{"formula": "interstitial N2 in a-InGaZnO4 (cooling rate 270 K/ps)", "case": "average over void-adjacent sites, EF = EC, referenced to gas-phase N2", "xc": "DD-PBE0", "remark": "a learned potential made the glass; not checked against measurements; without dispersion", "formation energy (charge 0) [eV]": 0.80}
{"formula": "F on O's site in amorphous In-Ga oxide (In:Ga = 1:5)", "case": "at an O site originally bonded to Ga at 1.87 Å, Ga at 1.89 Å, In at 2.13 Å, Fermi level at the conduction band minimum, against ½F2 and ½O2", "xc": "HSE06", "remark": "a learned potential made the glass; not checked against measurements; one site in one model", "formation energy (charge +1) [eV]": -0.26, "formation energy (charge -1) [eV]": 0.68}
{"formula": "CoCp(CO) adsorbed on Co(0001)", "xc": "r²SCAN+rVV10//rev-vdW-DF2", "remark": "the same calculation in rev-vdW-DF2 missed its lab check", "formation energy (against Co(s), CH4(g), H2O(g) and H2(g)) [eV]": 6.99}
{"formula": "Ni(CH3NC(CH3)NCH2)(Me-amd) adsorbed on Al/Ni-terminated NiAl(110)", "case": "Me-amd: N,N'-dimethylacetamidinate", "xc": "rev-vdW-DF2", "remark": "this method missed its lab check", "formation energy (against Ni(s), CH4(g), NH3(g) and H2(g)) [eV]": 7.73}
{"formula": "O_i defect in amorphous In-Ga-Zn oxide, cation ratio In:Ga:Zn = 2:1:2", "case": "peroxo site, q = 0 geometry: d(O–Zn) = 2.00 Å, d(O–In) = 2.14 Å, d(O′–Zn) = 1.93 Å, d(O′–In) = 2.27 Å, EF = EC, vs. ½O2", "xc": "HSE06 (relaxed in HSE06)", "remark": "a learned potential made the glass; not checked against measurements, and a related check on crystals missed; one site in one model", "formation energy (charge 0) [eV]": 0.64, "formation energy (charge -1) [eV]": 0.71, "formation energy (charge -2) [eV]": -0.11}
{"formula": "acac adsorbed on Ir(211)", "case": "acac: acetylacetonate", "xc": "rev-vdW-DF2", "remark": "this method missed its lab check", "formation energy (against CH4(g), H2O(g) and H2(g)) [eV]": 3.18}
{"formula": "interstitial O in non-crystalline In-Ga oxide of metal ratio In:Ga = 1:2", "case": "site with a peroxide configuration at q = 0, O–Ga = 1.83 Å and O–In = 2.26 Å on one O, O–In = 2.14 and 2.45 Å on the other, EF at the CBM, referenced to ½O2", "xc": "DD-PBE0", "remark": "a learned potential made the glass; not checked against measurements, and a related check on crystals missed; one site in one model; includes a lasting rearrangement of the glass", "formation energy (charge -2) [eV]": -2.26}
{"formula": "CH2CNHCH2 on Ni(111)", "xc": "rev-vdW-DF2", "remark": "this method missed its lab check", "formation energy (against CH4(g), NH3(g) and H2(g)) [eV]": 3.17}
{"formula": "CF3 adsorbed on Mo(110)", "xc": "optB88-vdW//rev-vdW-DF2", "remark": "the same calculation in rev-vdW-DF2 missed its lab check", "formation energy (against HF(g), CH4(g) and H2(g)) [eV]": 1.71}
{"formula": "V_N near the interface of coherently strained Al0.25Ga0.75N on GaN(0001)", "case": "6.0 Å into the Al0.25Ga0.75N from interface 1, the Ga face, (0001), of GaN against Al0.25Ga0.75N, at a site bonded to 1 Al + 3 Ga, Fermi level at the VBM of GaN, against N2 molecules", "xc": "HSE06", "remark": "one site in one model; not checked against measurements", "formation energy (charge +3) [eV]": 0.10, "formation energy (charge +2) [eV]": 0.84, "formation energy (charge +1) [eV]": 1.35, "formation energy (charge 0) [eV]": 4.61, "formation energy (charge -1) [eV]": 8.03}
{"formula": "Ti(NH3)I adsorbed on N/Ti-terminated TiN(100)", "xc": "rev-vdW-DF2", "remark": "this method missed its lab check", "formation energy (against Ti(s), HI(g), NH3(g) and H2(g)) [eV]": -1.86}
{"formula": "Ti(CH3CH(CH2)CH3)Br3 on Al-terminated Al3Ti(110)", "xc": "RPBE//rev-vdW-DF2", "remark": "the same calculation in rev-vdW-DF2 missed its lab check", "formation energy (against Ti(s), HBr(g), CH4(g) and H2(g)) [eV]": -0.97}
{"formula": "adsorbed SiClOC(CH3)(CHC(CH3)(O)) on CoSi2(111) with Si termination", "xc": "rev-vdW-DF2", "remark": "this method missed its lab check", "formation energy (against CH4(g), H2O(g), SiH4(g), HCl(g) and H2(g)) [eV]": 2.39}
{"formula": "interstitial F in amorphous In-Zn oxide (In:Zn = 1:2)", "case": "at a site where it rests at charge -1 as a fluoride ion, with F bonded to Zn at 1.88 Å, Zn at 2.26 Å, Zn at 2.30 Å, Fermi level at the conduction band minimum, against ½F2", "xc": "DD-PBE0", "remark": "a learned potential made the glass; not checked against measurements; one site in one model", "formation energy (charge -1) [eV]": -2.86}
{"formula": "interstitial O in non-crystalline Ga-Zn oxide of metal ratio Ga:Zn = 2:1", "case": "at a site where it rests at charge 0 as a peroxide ion, with O bonded to Ga at 1.86 Å, Ga at 1.92 Å, and O bonded to Ga at 2.04 Å, Zn at 2.11 Å, Fermi level at the conduction band minimum, against ½O2", "xc": "DD-PBE0", "remark": "a learned potential made the glass; not checked against measurements, and a related check on crystals missed; one site in one model", "formation energy (charge 0) [eV]": 1.15, "formation energy (charge -2) [eV]": -3.56}
{"formula": "Ru(CH3C(CH)CHC(CH2)CH3)(EtCp) adsorbed on Ru(0001)", "xc": "optB88-vdW//rev-vdW-DF2", "remark": "the same calculation in rev-vdW-DF2 missed its lab check; some starts fell apart, so it may be short-lived", "formation energy (against Ru(s), CH4(g) and H2(g)) [eV]": 10.40}
{"formula": "substitutional Cl at the O site in a-InGaZnO with In:Ga:Zn = 2:1:1", "case": "O site whose first shell was In at 2.10, 2.17, 2.19 and 2.38 Å, electron chemical potential at the CBM, atomic chemical potentials set by ½Cl2 and ½O2", "xc": "HISS", "remark": "a learned potential made the glass; not checked against measurements; one site in one model", "formation energy (charge +1) [eV]": 2.34, "formation energy (charge -1) [eV]": 2.02}
{"formula": "Si atom adsorbed on the W(110) surface", "xc": "rev-vdW-DF2", "remark": "this method missed its lab check", "formation energy (against SiH4(g) and H2(g)) [eV]": -1.29}
{"formula": "CH2NC adsorbed at the (011) face of IrSi with Si termination (axis convention b < a < c)", "xc": "r²SCAN+rVV10//rev-vdW-DF2", "remark": "the same calculation in rev-vdW-DF2 missed its lab check", "formation energy (against CH4(g), NH3(g) and H2(g)) [eV]": 3.22}
{"formula": "Ta(CH3)3 adsorbed on the (110) facet of Al3Ta with Al as the terminating layer", "xc": "optB88-vdW//rev-vdW-DF2", "remark": "the same calculation in rev-vdW-DF2 missed its lab check", "formation energy (against Ta(s), CH4(g) and H2(g)) [eV]": 1.99}
{"formula": "F on O's site in amorphous In-Ga-Zn oxide (In:Ga:Zn = 2:1:3)", "case": "mean over sites, Fermi level at the conduction band minimum, against ½F2 and ½O2", "xc": "r2SCAN", "remark": "a learned potential made the glass; not checked against measurements; some of its traps are shallow in r2SCAN, and may ionise in a larger cell", "formation energy (charge -1) [eV]": 0.87}
{"formula": "CH3CH2CH2C adsorbate on (021)-oriented C49 TiSi2 terminated by its Si plane (lattice constants a < c < b)", "xc": "RPBE//rev-vdW-DF2", "remark": "the same calculation in rev-vdW-DF2 missed its lab check", "formation energy (against CH4(g) and H2(g)) [eV]": 3.65}
{"formula": "atomic boron adsorbed on NiSi(111) exposing both Ni and Si atoms", "xc": "optB88-vdW//rev-vdW-DF2", "remark": "the same calculation in rev-vdW-DF2 missed its lab check", "formation energy (against BH3(g) and H2(g)) [eV]": -0.76}
{"formula": "SiBrN(CH3)2 adsorbed on the (10-12) facet of NbSi2 with Si as the terminating layer", "xc": "optB88-vdW//rev-vdW-DF2", "remark": "the same calculation in rev-vdW-DF2 missed its lab check", "formation energy (against CH4(g), NH3(g), SiH4(g), HBr(g) and H2(g)) [eV]": -0.77}
{"formula": "SiHI adsorbed on Si-terminated ZrSi2(021) (axes c < a < b)", "xc": "r²SCAN+rVV10//rev-vdW-DF2", "remark": "the same calculation in rev-vdW-DF2 missed its lab check", "formation energy (against SiH4(g), HI(g) and H2(g)) [eV]": -1.83}
{"formula": "F_i defect in amorphous In-Ga-Zn oxide, cation ratio In:Ga:Zn = 5:1:6", "case": "at a site where it rests at charge -1 as a fluoride ion, with F bonded to Ga at 1.98 Å, Zn at 2.10 Å, In at 2.60 Å, Fermi level at the conduction band minimum, against ½F2", "xc": "DD-PBE0", "remark": "a learned potential made the glass; not checked against measurements; one site in one model", "formation energy (charge -1) [eV]": -3.18}
{"formula": "cyclo[CH(O)CH2CH2CHCHCH2CH2CH] adsorbed on Rh(111)", "xc": "rev-vdW-DF2", "remark": "this method missed its lab check", "formation energy (against H2O(g), CH4(g) and H2(g)) [eV]": 6.93}
{"formula": "Cl_O in amorphous In-Ga oxide (In:Ga = 1:1)", "case": "O site originally coordinated by Ga (2.02 Å) and three In (2.09, 2.17, 2.33 Å), EF at the CBM, referenced to ½Cl2 and ½O2", "xc": "HSE06", "remark": "a learned potential made the glass; not checked against measurements; one site in one model", "formation energy (charge +1) [eV]": 2.49}
{"formula": "SiCl2N(C(CH3)(NCH3))(CH3) adsorbed on Ni-terminated δ-Ni2Si(100) (axes b < a < c)", "xc": "RPBE//rev-vdW-DF2", "remark": "the same calculation in rev-vdW-DF2 missed its lab check", "formation energy (against CH4(g), NH3(g), SiH4(g), HCl(g) and H2(g)) [eV]": 2.77}
{"formula": "TaHCp2(NH) adsorbed on N-terminated ε-TaN(10-11)", "xc": "optB88-vdW//rev-vdW-DF2", "remark": "the same calculation in rev-vdW-DF2 missed its lab check", "formation energy (against Ta(s), CH4(g), NH3(g) and H2(g)) [eV]": 6.64}
{"formula": "interstitial O in non-crystalline Ga-Zn oxide of metal ratio Ga:Zn = 1:5", "case": "site whose q = 0 relaxed structure is a peroxide, Zn–O distances 1.93 and 2.08 Å to one O and 1.94 and 1.98 Å to its partner, n-type limit with EF at the CBM, ½O2 reservoir", "xc": "HSE06", "remark": "a learned potential made the glass; not checked against measurements, and a related check on crystals missed; one site in one model; includes a lasting rearrangement of the glass", "formation energy (charge -2) [eV]": -1.53}
{"formula": "H_i in amorphous In2O3", "case": "mean over 6 sites with 2 In around the hydroxyl's O, Fermi level at the conduction band minimum, against ½H2", "xc": "HSE06", "remark": "a learned potential made the glass; not checked against measurements", "formation energy (charge +1) [eV]": -1.45}